Computed values

Task: estimate the r²SCAN+rVV10 result for rhombohedral K₂H(CN) (space group R3m, no. 160).
Answer: net magnetization 0.00 μB/atom

Q: What does DFT-r2SCAN give for TaNbInC (space group P63/mmc)?
A: The net magnetization is 0.00 μB/atom.